We ran r2SCAN+rVV10 on NaLi2Mg6Ga3Te12 [I-42m] and found that its ρ is 4.12 g/cm³, its E_hull (compound itself excluded from the hull) is 22 meV/atom and its E_coh is 3.12 eV atom⁻¹.

We ran r2SCAN on Bi2I12MgNaY [P312, No. 149] and found that its magnetization M is 0.00 μ_B/atom.

We ran r2SCAN on AgO3Te [R-3, No. 148] and found that its K0 is 158 GPa.

When thallium copper sulfide (TlCuS) [Cmcm, No. 63] is calculated with r2SCAN+rVV10, the E_form is -0.28 eV atom⁻¹. In experiments on TlCuS (phase not stated), the formation enthalpy is -88.3 kJ/mol (298 K, EMF).

When promethium cadmium fluoride (PmCd2F7) [P63/mmc, No. 194] is calculated with r2SCAN+rVV10, the E_form is -3.29 eV atom⁻¹.

We ran r2SCAN+rVV10 on a (310)-oriented surface of lanthanum germanide (La4Ge3) [I-43d, No. 220] and found that its surface formation energy is 1.19 J/m2.

When barium platinum zirconium sulfide (Ba3PtZrS6) [Cc, No. 9] is calculated with r2SCAN, the ρ is 5.06 g/cm³, the E_hull (compound itself excluded from the hull) is 30 meV/atom and the E_coh is 5.14 eV atom⁻¹.

When a (112)-oriented surface of nickel copper indium antimonide (Ni2Cu4InSb) [P-4m2, No. 115] is calculated with r2SCAN (remark: on (112), next to Ni), the ETS for H2 dissociation in r2SCAN is -0.20 eV.

We ran r2SCAN on Ti2Mo2Ru intermetallic [I4/mmm, No. 139] and found that its ρ is 8.52 g/cm³, its E_hull (compound itself excluded from the hull) is -28 meV/atom, its E_coh is 5.84 eV atom⁻¹ and its density of states at the Fermi energy is 0.44 per eV per atom.

When α-BiO5PbV is calculated with r2SCAN, the E_form is -1.94 eV atom⁻¹.

When potassium zirconium selenide (KZr5Se6) [P-6m2, No. 187] is calculated with r2SCAN, the volume is 21.6 Å^3/atom.

We ran r2SCAN on cesium tin oxide (Cs2Sn2O3) [I213, No. 199] and found that its total (electronic + ionic) dielectric constant ε0 for screening of a point charge is 8.4.

When a (001)-oriented surface of V5S8 (pentavanadium octasulfide) [C2/m, No. 12] is calculated with r2SCAN, the surface formation energy is 0.44 J/m2.

We ran r2SCAN on barium yttrium germanide (BaYGe) [Pnma, No. 62] and found that its E_form is -0.65 eV atom⁻¹.

We ran r2SCAN on Cs5F26O4SbTe4 [P1, No. 1] and found that its shear modulus of elasticity is 6 GPa and its elastic modulus (E) is 16 GPa.

When CuAlTe2 (copper aluminum ditelluride) [Pna21, No. 33] is calculated with r2SCAN+rVV10, the ρ is 5.31 g/cm³, the E_hull (compound itself excluded from the hull) is 8 meV/atom and the E_coh is 3.61 eV atom⁻¹. Experimentally, CuAlTe2 (chalcopyrite, I-42d) has a density of 5.5 g/cm³.

We ran r2SCAN+rVV10 on indium tin fluoride (InSnF5) [P2/c, No. 13] and found that its EST(h⁺) is 1.06 eV and its energy of the self-trapped hole level above the valence band maximum is 2.65 eV.

When CN3SrTh3 [Pm-3m, No. 221] is calculated with HSE06, the ρ is 9.74 g/cm³ and the E_hull (compound itself excluded from the hull) is 104 meV/atom.

We ran HSE06 on Cu2CdSiTe4 [I-4] and found that its computed electronic band gap is 1.38 eV.

We ran r2SCAN on a (100)-oriented surface of lutetium magnesium aluminum oxide (LuMgAlO4) [Pnma, No. 62] and found that its surface formation energy is 1.46 J/m2.

When LaAl2 (lanthanum dialuminide) [P63/mmc, No. 194] is calculated with r2SCAN, the magnetization M is 0.00 μ_B/atom.

We ran r2SCAN+rVV10 on a (112)-oriented surface of vanadium manganese phosphide (VMnP) [Pnma, No. 62] and found that its surface formation energy is 2.08 J/m2.

We ran the study of adsorption in HSE06 (starting from r2SCAN+rVV10's structures) on the (101) surface of Na3VSe4 [P-421c] (slab: large) and found that its HSE06 adsorption energy of H is 0.00 eV.

When thorium iron phosphide (ThFeP) [P63/mmc, No. 194] is calculated with r2SCAN, the ρ is 9.36 g/cm³, the E_hull (compound itself excluded from the hull) is 268 meV/atom, the E_coh is 5.55 eV atom⁻¹ and the density of states at the Fermi energy is 0.79 per eV per atom.

We ran r2SCAN on KNiO [Fmmm] (remark: the magnetic order is undecided) and found that its magnetization M is 0.33 μ_B/atom.

We ran r2SCAN (on a learned potential's structures, which DFT didn't relax again where its forces were small, with any size correction from that potential's own relaxations) on copper tantalum oxide (CuTaO3) [R-3c, No. 167] (ion: O, by: vacancy, directions: 3) (remark: here with no correction for the supercell's size) and found that its 3D O vacancy migration barrier is 0.88 eV.

We ran r2SCAN on a (52-70)-oriented surface of zinc titanium sulfide (Zn12TiS13) [R3, No. 146] and found that its non-dissociative H2 adsorption energy with the r2SCAN functional is -0.40 eV.

We ran r2SCAN+D4 on MoS (molybdenum monosulfide) [P63/m, No. 176] and found that its magnetization M is 0.00 μ_B/atom.

We ran r2SCAN+rVV10 on Sr5Bi3 intermetallic [P63/mcm, No. 193] and found that its volume is 37.9 Å^3/atom.

When potassium iridium oxide (K3IrO5) [C2/m, No. 12] is calculated with r2SCAN, the shear modulus of elasticity is 19 GPa and the elastic modulus (E) is 49 GPa.

When strontium tungsten oxide (Sr3W2O9) [C2/c, No. 15] is calculated with HSE06, the computed electronic band gap is 4.45 eV.

We ran r2SCANh on cesium aluminum antimonide (Cs6AlSb3) [P63/mmc, No. 194] and found that its magnetization M is 0.00 μ_B/atom.